At the transition-state theory on optB88-vdW//r2SCAN+rVV10 level, the reaction PhNMe2 → C8H10N* + H* (by C-H scission, with the H going to the surface's N; PhNMe2 = N,N-dimethylaniline) on bare (100) face of TiN (1.16 nm² cell, gas at 10 Pa) (remark: r2SCAN+rVV10 missed its lab check on sticking probabilities; with estimated vibrations) shows a log10 of the rate constant of the reaction from the adsorbed state in s⁻¹ (250 °C) of -0.5. According to transition-state theory on rev-vdW-DF2//r2SCAN+rVV10, the reaction [C5H13O2Si]* + Ru(tmm)(CO)3 → [C5H13O2Si]Ru(tmm)(CO)2* + CO (Ru(tmm)(CO)3 = tricarbonyl(trimethylenemethane)ruthenium) at a full inhibitor layer of trimethoxy(propyl)silane (bound by Si(nPr)(OMe)3 + H* → SiC5H13O2* + CH4O; 2.0 per nm²), less one molecule per cell, on OH-terminated amorphous TiO2 (4.1 OH nm⁻²) (1.46 nm² cell, gas at 10 Pa) (remark: not checked against measurements; one patch of a glass that a learned potential made; with estimated vibrations) has a log10 of the rate constant of the reaction from the adsorbed state in s⁻¹ (250 °C) of -7.1. According to transition-state theory on rev-vdW-DF2//r2SCAN+rVV10, the reaction [C6H6N]* + AlMe2(OiPr) → Me* + [C6H6N]AlMe(OiPr) (AlMe2(OiPr) = isopropoxodimethylaluminium) at a full inhibitor layer of aniline (bound by aniline + OH* → C6H6N* + H2O; 4.5 per nm²) on OH-terminated amorphous Al2O3 (7.2 OH nm⁻²) (1.11 nm² cell, gas at 10 Pa) (remark: not checked against measurements; a higher saddle may lie on the way; an unconfirmed saddle; one patch of a glass that a learned potential made; the slab has a lower form; with estimated vibrations) has a log10 of the rate constant of the reaction from the adsorbed state in s⁻¹ (250 °C) of -20.3. According to transition-state theory on HSE06-D3(BJ)//r2SCAN+rVV10, the reaction Ru(tmm)(CO)3 → Ru(tmm)(CO)2* + CO (Ru(tmm)(CO)3 = tricarbonyl(trimethylenemethane)ruthenium) at a full inhibitor layer of acetic acid (bound by AcOH + NH2* → C2H3O2* + NH3; 4.3 per nm²) on amorphous Si3N4 surface with 4.3 NH2 nm⁻² and 4.3 NH nm⁻² (1.16 nm² cell, gas at 10 Pa) (remark: not checked against measurements; a spectator ligand has slipped on or left its metal; from a constrained structure, not a true saddle; its edge-sharing tetrahedra may be unusually reactive; one patch of a glass that a learned potential made; the constraint may raise the top; the slab has a lower form; the true top may be higher; with estimated vibrations) has a log10 of the rate constant of the reaction from the adsorbed state in s⁻¹ (250 °C) of -10.2. At the transition-state theory on rev-vdW-DF2//r2SCAN+rVV10 level, the reaction HfCl4 → HfCl3* + Cl* at a full inhibitor layer of acetic acid (bound by AcOH + OH* → C2H3O2* + H2O; 5.7 per nm²) on w-CoO(0001) with a bridging OH density of 5.7 × 10¹⁴ cm⁻² (Co native oxide model) (1.40 nm² cell, gas at 10 Pa) (remark: not checked against measurements; an unconfirmed saddle; this method nearly closes the oxide's gap; with estimated vibrations) shows a log10 of the rate constant of the reaction from the adsorbed state in s⁻¹ (250 °C) of -1.4. At the transition-state theory on ωB97M-V//r2SCAN+rVV10 level, the reaction [C2H5O]* + Ru(EtCp)2 → EtCp* + [C2H5O]Ru(EtCp) (Ru(EtCp)2 = bis(ethylcyclopentadienyl)ruthenium) at a full inhibitor layer of ethanol (bound by EtOH + OH* → C2H5O* + H2O; 5.9 per nm²), less one molecule per cell, on amorphous HfO2 with 6.7 OH per nm² (1.19 nm² cell, gas at 10 Pa) (remark: not checked against measurements; from a constrained structure, not a true saddle; one patch of a glass that a learned potential made; with estimated vibrations) shows a log10 of the rate constant of the reaction from the adsorbed state in s⁻¹ (250 °C) of -43.3. According to transition-state theory on optB88-vdW//r2SCAN+rVV10, the reaction Ru(dmbd)(CO)3 → Ru(dmbd)(CO)2* + CO (Ru(dmbd)(CO)3 = tricarbonyl(2,3-dimethylbutadiene)ruthenium) at a full inhibitor layer of butylphosphonic acid (bound by BuPO3H2 + OH* → PC4H10O3* + H2O; 3.4 per nm²), less one molecule per cell, on OH-terminated amorphous SiO2 (4.1 OH nm⁻²) (1.45 nm² cell, gas at 10 Pa) (remark: not checked against measurements; from a constrained structure, not a true saddle; one patch of a glass that a learned potential made; the constraint may raise the top; the slab has a lower form; the true top may be higher; with estimated vibrations) has a log10 of the rate constant of the reaction from the adsorbed state in s⁻¹ (250 °C) of -14.5. According to transition-state theory on rev-vdW-DF2//r2SCAN+rVV10, the reaction MoCl5 → MoCl4* + Cl* at a full inhibitor layer of methanesulfonic acid (bound by MeSO3H → CH3SO3* + ½ H2; 5.9 per nm²), less one molecule per cell, on bare Mo(110) (1.54 nm² cell, gas at 10 Pa) (remark: not checked against measurements; a higher saddle may lie on the way; an unconfirmed saddle; each molecule is taken to wait as the bound ion; the adsorbed precursor is ionized, so this holds only at about one per cell; the reference layer relaxed to a lower form; with estimated vibrations) has a log10 of the rate constant of the reaction from the adsorbed state in s⁻¹ (400 °C) of -5.7. According to transition-state theory on rev-vdW-DF2//r2SCAN+rVV10, the reaction HfCp(NMe2)3 → Hf(C5H5)(NMe2)2* + NMe2* (HfCp(NMe2)3 = (cyclopentadienyl)tris(dimethylamido)hafnium) at a full inhibitor layer of (dimethylamino)trimethylsilane (bound by SiMe3(NMe2) → SiC5H14N* + ½ H2; 2.0 per nm²) on W(110) (clean surface) (1.48 nm² cell, gas at 10 Pa) (remark: not checked against measurements; from a constrained structure, not a true saddle; the inhibitors move aside, over an unknown barrier; with estimated vibrations) has a log10 of the rate constant of the reaction from the adsorbed state in s⁻¹ (250 °C) of -19.5. According to transition-state theory on optB88-vdW//r2SCAN+rVV10, the reaction MoO2Cl2 → MoO2Cl* + Cl* at a full inhibitor layer of (dimethylamino)trimethylsilane (bound by SiMe3(NMe2) → SiC5H14N* + ½ H2; 2.0 per nm²) on Co(0001) (clean surface) (1.47 nm² cell, gas at 10 Pa) (remark: not checked against measurements; from a constrained structure, not a true saddle; with estimated vibrations) has a log10 of the rate constant of the reaction from the adsorbed state in s⁻¹ (400 °C) of 12.6. At the transition-state theory on HSE06-D3(BJ)//r2SCAN+rVV10 level, the reaction MoF6 → MoF5* + F* (opening one of the surface's Si-N bonds) on amorphous Si2N2O (1.7 NH2/nm², 3.4 OH/nm², 3.4 NH/nm²) (1.18 nm² cell, gas at 10 Pa) (remark: r2SCAN+rVV10 missed its lab check on sticking probabilities; a higher saddle may lie on the way; includes a surface proton's move; its edge-sharing tetrahedra may be unusually reactive; one patch of a glass that a learned potential made; the slab has a lower form; with estimated vibrations) shows a log10 of the rate constant of the reaction from the adsorbed state in s⁻¹ (250 °C) of -2.8. According to transition-state theory on rev-vdW-DF2//r2SCAN+rVV10, the reaction Si-H* + Si3H8 → Si-SiH2(SiH3)* + SiH4 on Si(100)-(2×1) with two H per dimer, one on each dimer atom (1.18 nm² cell, gas at 10 Pa) (remark: this method missed its lab check on sticking probabilities; with estimated vibrations) has a log10 of the rate constant of the reaction from the adsorbed state in s⁻¹ (250 °C) of -8.5.